formula; space group; case; method; remark; density of states within about 0.4 eV of the Fermi level [states/eV per atom]
Sc2TeS; R3m; neutral S-on-Te antisite, 28-atom cell; LAK; doubtful: the average over energy may be far from the value at the Fermi level itself, and can even change the other way; 0.389